DFT results

TPSS gives PdIn2 [Fm-3m, no. 225] a density of states within about 0.4 eV of the Fermi level of 0.393 states/eV per atom.
r2SCAN+rVV10 predicts that LiFe2IO6 [R3, no. 146] has a largest spin moment on one atom of 3.900 μB.